First-principles data

1. Ag2BiCuSe4 (space group I-42m), neutral Ag vacancy, Ag-rich: r²SCAN+rVV10 E_f 0.7 eV
2. SrMg16Al12 (space group I-43m, #217), (321) surface: r2SCAN meta-GGA surface energy σ 0.8 J/m2